DFT results

PBEsol on rescaled r2SCAN geometries predicts that a freestanding 0.71-nm-thick (111)-oriented thin film of Al$_3$Sc (Pm$\bar{3}$m) (3 layers of atoms, upper face decorated with ordered chlorine adatoms (3.5 nm⁻²), J ∥ [10$\bar{1}$], T = 300 K) (remark: not checked against measurements) has a conductivity ratio σ/σ$_{bulk}$ assuming equal, constant relaxation times of 0.210.
RPBE on rescaled r2SCAN geometries predicts that a free-standing 0.78 nm thick (111) film of RuAl (Pm-3m) (9 atomic layers, both faces Al-terminated, with 6.5 Cl atoms/nm² adsorbed in an ordered layer on the top face, 300 K, current along [1-21]) (remark: not checked against measurements) has a conductivity ratio σ/σ$_{bulk}$ assuming equal, constant relaxation times of 0.236.